Crystal; Case; Functional; Remark; Result
amorphous In-Ga-Zn oxide (In:Ga:Zn = 2:1:1); "In atom (bonded to 5 O; 3.81 Å from the defect) at an O vacancy holding one H (charge +1; as H on metal; the missing O was bonded to 1 Ga and 2 Zn; nearest metals Ga at 1.9 Å, Zn at 2.0 Å, Zn at 2.8 Å, Zn at 3.0 Å and Zn at 3.3 Å)"; HSE06 on r2SCAN geometries; "such values missed their lab check, which had only other elements; a learned potential made the glass"; quadrupole coupling C_Q of ¹¹⁵In 304 MHz
InGaZnO4 (amorphous, low density, 4.75 g/cm³); "In atom (bonded to 4 O and 1 H; to 5 O without the defect; 1.91 Å from the defect) at an O vacancy holding one H (charge -1; as H on metal; the missing O was bonded to 2 In and 1 Ga; nearest metals Ga at 1.7 Å, In at 1.9 Å, Ga at 3.3 Å, Zn at 3.6 Å and In at 3.7 Å)"; r²SCAN; "such values missed their lab check, which had only other elements; a learned potential made the glass; it may ionize in a larger cell; metals trap two of the electrons, and in HSE06 such forms are almost never as stable as charge +1"; "quadrupole coupling C_Q of ¹¹⁵In -76 MHz; field-gradient asymmetry η 0.85"
amorphous phase of In-Ga-Zn-O with 3:1:2 cation stoichiometry; "In atom (bonded to 6 O; 3.50 Å from the defect) at interstitial H (charge -1; as H on metal; nearest metals Ga at 1.7 Å, In at 1.9 Å, Zn at 2.2 Å, Ga at 3.0 Å and In at 3.4 Å)"; HSE06 on r2SCAN geometries; "such values missed their lab check, which had only other elements; a learned potential made the glass; the structure isn't a minimum in HSE06; usually not the lowest form at this charge"; quadrupole coupling C_Q of ¹¹⁵In -179 MHz
amorphous phase of In-Ga-Zn-O with 5:1:3 cation stoichiometry; "In atom (bonded to 6 O; 3.58 Å from the defect) at an O vacancy (charge 0; the missing O was bonded to 2 In, 1 Ga and 1 Zn; nearest metals Ga at 1.7 Å, Zn at 1.7 Å, In at 2.5 Å, In at 3.0 Å and Ga at 3.5 Å)"; HSE06 on r2SCAN geometries; "such values missed their lab check, which had only other elements; a learned potential made the glass"; quadrupole coupling C_Q of ¹¹⁵In -293 MHz
amorphous phase of In-Ga-Zn-O with 1:3:2 cation stoichiometry; "In atom (bonded to 6 O; 2.37 Å from the defect) at an O vacancy holding one H (charge +1; as H on metal; the missing O was bonded to 1 In and 3 Ga; nearest metals Ga at 1.6 Å, Ga at 2.3 Å, In at 2.4 Å, Ga at 2.5 Å and Ga at 3.1 Å)"; r²SCAN; "such values missed their lab check, which had only other elements; a learned potential made the glass; the sign means little, as η is near 1"; "quadrupole coupling C_Q of ¹¹⁵In -155 MHz; field-gradient asymmetry η 0.96"
amorphous phase of In-Ga-Zn-O with 10:1:1 cation stoichiometry; "In atom (bonded to 5 O and 1 H; to 6 O without the defect; 2.13 Å from the defect) at an O vacancy holding two H (charge 0; as two H on metals; the missing O was bonded to 4 In; nearest metals In at 2.1 Å, In at 2.2 Å, In at 2.3 Å, In at 2.3 Å and In at 3.4 Å)"; LAK on r2SCAN geometries; "such values missed their lab check, which had only other elements; a learned potential made the glass; the sign means little, as η is near 1"; quadrupole coupling C_Q of ¹¹⁵In 212 MHz
amorphous In-Ga-Zn oxide (In:Ga:Zn = 2:1:2); "In atom (bonded to 5 O; 2.86 Å from the defect) at interstitial H (charge -1; as a hydroxyl; nearest metals In at 2.6 Å, Zn at 2.7 Å, In at 2.7 Å, In at 2.7 Å and In at 2.8 Å)"; HSE06 on r2SCAN geometries; "such values missed their lab check, which had only other elements; a learned potential made the glass; it may ionize in a larger cell; metals trap two of the electrons, and in HSE06 such forms are almost never as stable as charge +1; includes a lasting rearrangement of the glass"; quadrupole coupling C_Q of ¹¹⁵In 318 MHz
In-Ga-O in the amorphous phase (In:Ga at. ratio 3:1); In atom (bonded to 6 O at 2.06 to 2.48 Å), sample 4, generated by quenching, no defect introduced; LAK on r2SCAN geometries; "such values missed their lab check, which had only other elements; a learned potential made the glass"; quadrupole coupling C_Q of ¹¹⁵In -225 MHz
In-Zn-O in the amorphous phase (In:Zn at. ratio 2:1); "In atom (bonded to 6 O; 3.80 Å from the defect) at an O vacancy (charge +2; the missing O was bonded to 4 In; nearest metals In at 2.0 Å, In at 2.1 Å, In at 2.3 Å, In at 2.6 Å and In at 3.4 Å)"; r²SCAN; "such values missed their lab check, which had only other elements; a learned potential made the glass"; "quadrupole coupling C_Q of ¹¹⁵In -244 MHz; field-gradient asymmetry η 0.58"
amorphous phase of In-Ga-Zn-O with 2:1:3 cation stoichiometry; In atom (bonded to 5 O at 2.05 to 2.35 Å) (the higher in coupling of 2 such), sample 2, generated by quenching, no defect introduced; r2SCAN with semicore states; "such values missed their lab check, which had only other elements; a learned potential made the glass"; quadrupole coupling C_Q of ¹¹⁵In 295 MHz
amorphous phase of In-Ga-Zn-O with 4:2:3 cation stoichiometry; "In atom (bonded to 5 O; to 6 O without the defect; 2.52 Å from the defect) at an O vacancy (charge +2; the missing O was bonded to 2 In, 1 Ga and 1 Zn; nearest metals Ga at 2.1 Å, In at 2.4 Å, In at 2.5 Å, Zn at 2.7 Å and In at 3.0 Å)"; r²SCAN; "such values missed their lab check, which had only other elements; a learned potential made the glass"; "quadrupole coupling C_Q of ¹¹⁵In -133 MHz; field-gradient asymmetry η 0.85"
glassy In2O3; "In atom (bonded to 5 O; 3.79 Å from the defect) at interstitial H (charge -1; as a hydroxyl; nearest metals In at 2.6 Å, In at 2.7 Å, In at 3.0 Å, In at 3.1 Å and In at 3.2 Å)"; r²SCAN; "such values missed their lab check, which had only other elements; a learned potential made the glass; it may ionize in a larger cell; metals trap two of the electrons, and in HSE06 such forms are almost never as stable as charge +1; includes a lasting rearrangement of the glass"; "quadrupole coupling C_Q of ¹¹⁵In 202 MHz; field-gradient asymmetry η 0.87"
amorphous phase of In-Ga-Zn-O with 4:1:1 cation stoichiometry; In atom (bonded to 6 O at 2.11 to 2.34 Å), sample 1, generated by quenching, no defect introduced; LAK on r2SCAN geometries; "such values missed their lab check, which had only other elements; a learned potential made the glass; the sign means little, as η is near 1"; quadrupole coupling C_Q of ¹¹⁵In 187 MHz
amorphous phase of In-Ga-Zn-O with 5:1:6 cation stoichiometry; "In atom (bonded to 6 O; 2.58 Å from the defect) at interstitial H (charge +1; as a hydroxyl; nearest metals Zn at 2.2 Å, Zn at 2.5 Å, In at 2.6 Å, In at 2.7 Å and Ga at 2.9 Å)"; LAK on r2SCAN geometries; "such values missed their lab check, which had only other elements; a learned potential made the glass"; quadrupole coupling C_Q of ¹¹⁵In -186 MHz
amorphous In-Zn oxide (In:Zn = 1:1); "In atom (bonded to 5 O; to 6 O without the defect; 2.48 Å from the defect) at an O vacancy holding two H (charge +2; as one H on metal and a hydroxyl; the missing O was bonded to 2 In and 1 Zn; nearest metals Zn at 1.9 Å, In at 2.0 Å, In at 2.3 Å, In at 3.2 Å and In at 3.4 Å)"; r²SCAN; "such values missed their lab check, which had only other elements; a learned potential made the glass"; "quadrupole coupling C_Q of ¹¹⁵In 258 MHz; field-gradient asymmetry η 0.49"
amorphous phase of In-Ga-Zn-O with 1:2:1 cation stoichiometry; "In atom (bonded to 5 O; 3.42 Å from the defect) at an O vacancy (charge 0; the missing O was bonded to 1 In and 2 Ga; nearest metals In at 1.6 Å, Ga at 1.7 Å, Ga at 2.9 Å, In at 3.1 Å and Zn at 3.4 Å)"; LAK on r2SCAN geometries; "such values missed their lab check, which had only other elements; a learned potential made the glass; includes a lasting rearrangement of the glass"; quadrupole coupling C_Q of ¹¹⁵In 197 MHz
amorphous phase of In-Ga-Zn-O with 3:1:1 cation stoichiometry; "In atom (bonded to 5 O; to 6 O without the defect; 3.78 Å from the defect) at an O vacancy holding one H (charge +1; as H on metal; the missing O was bonded to 3 In and 1 Ga; nearest metals Ga at 1.7 Å, In at 2.3 Å, In at 2.6 Å, In at 2.7 Å and In at 3.3 Å)"; r²SCAN; "such values missed their lab check, which had only other elements; a learned potential made the glass"; "quadrupole coupling C_Q of ¹¹⁵In 223 MHz; field-gradient asymmetry η 0.71"
amorphous phase of In-Ga-Zn-O with 3:2:1 cation stoichiometry; In atom (bonded to 6 O at 2.09 to 2.21 Å), sample 1, generated by quenching, no defect introduced; HSE06 on r2SCAN geometries; "such values missed their lab check, which had only other elements; a learned potential made the glass; the sign means little, as η is near 1"; quadrupole coupling C_Q of ¹¹⁵In -91 MHz
amorphous In-Ga-Zn oxide (In:Ga:Zn = 1:1:4); "In atom (bonded to 5 O; 3.64 Å from the defect) at an O vacancy (charge +2; the missing O was bonded to 1 Ga and 3 Zn; nearest metals Zn at 1.8 Å, Zn at 2.3 Å, Zn at 2.3 Å, Ga at 2.3 Å and Ga at 3.2 Å)"; HSE06 on r2SCAN geometries; "such values missed their lab check, which had only other elements; a learned potential made the glass; includes a lasting rearrangement of the glass"; quadrupole coupling C_Q of ¹¹⁵In 215 MHz